| Formula | Symmetry | Method | Average electron effective mass [m_0] |
|---|---|---|---|
| C18H16N2S4 | P21/c, monoclinic | r2SCAN+rVV10 | 6.00 |
| half-Heusler HfPdSn | F-43m, cubic | r2SCAN | 0.54 |
| C12H10Cl2N2Zn | P-1, triclinic | r2SCAN+rVV10 | 5.70 |
| RbCaSbBr6 | P312, trigonal | r2SCAN+rVV10 | 1.10 |